Simulation summary

1. regular Si-Si bond with added H and F near the interface of SiO2 on Si(001) (model 3), Si side of interface 1, d = 1.6 Å: HSE (remark: one site in one model; the defect moves or rebonds away from this site; its depth differs with its charge; not checked against measurements) binding energy (positive if bound) relative to free H and F atoms, charge +1 before and after 7.36 eV
2. O vacancy with added H and F near the interface of Si4O5N2 on Si(001), 0.3 Å deep in a-Si4O5N2, measured from interface 1: r²SCAN (remark: one site in one model; its depth differs with its charge; not checked against measurements) binding energy (positive if bound) relative to free H and F atoms, charge 0 before and after 7.97 eV, binding energy (positive if bound) relative to a free H atom and a free F atom (Fermi level at the VBM of Si) 7.97 eV, binding energy (positive if bound) relative to a free H atom and a free F atom (Fermi level at mid-gap of Si) 7.97 eV, binding energy (positive if bound) relative to a free H atom and a free F atom (Fermi level at the CBM of Si) 7.97 eV